Simulation summary

Task: estimate the DFT-r2SCAN result for Ru2Pu2CP2 (No. 12).
Answer: Pu-projected spin moment magnitude from a calculation with spin-orbit coupling 4.47 μB